First-principles data

Within r²SCAN, ordered Mg0.25Cd0.75S0.75Se0.25 (space group P3m1, No. 156) (+1.2% biaxial strain in the (0001) plane) is found to have a strain normal to the (0001) plane of -1.121 %.